Calculated properties

Formula  Symmetry  System  Theory  Result
tetragonal CdZn<sub>2</sub>Se<sub>3</sub>  I-4m2, no. 119  -  DFT (PBEsol)  incompressibility 60 GPa
tetragonal MoIrCo<sub>2</sub>  P4/mmm, no. 123  on the lattice of TaIrCo2  DFT (PBEsol)  average nearest-neighbour interatomic distance 2.612 Å; ⟨d⟩ from the Mo site to its 12 NNs 2.618 Å